Calculated properties

With transition-state theory on optB88-vdW//r2SCAN+rVV10 (no better than guessing on published processes), we obtain for the initial uptake of MoO2Br2 with no inhibitor on pristine Mo(110) compared to a-HfO2 with a surface OH density of 6.7 per nm² (at 10 Pa precursor) (remark: r2SCAN+rVV10 missed its lab check on sticking probabilities; first steps on ideal surfaces, not a film's selectivity; one patch of a glass that a learned potential made; this approach missed its lab check on selectivity; uptake on Mo(110) may be too high) an orders of magnitude by which uptake on Mo(110) is faster than on HfO2 at 250 °C of 0.0, an orders of magnitude by which uptake on Mo(110) is faster than on HfO2 at 400 °C of 0.1 and an orders of magnitude by which uptake on Mo(110) is faster than on HfO2 at 550 °C of 0.5.